PBEsol predicts that Cd2As2O7 (C2/m) (on the lattice of Mg2As2O7) has a mean nearest-neighbour (NN) spacing of 1.739 angstrom and a mean distance d_avg of the 6 nearest atoms from the Cd site of 2.173 angstrom.
PBE predicts that Sr4SSe3 (R-3m) (+0.5% uniaxial strain along [11-20]) (remark: doubtful) has an electron effective mass m* of 0.40 m_0.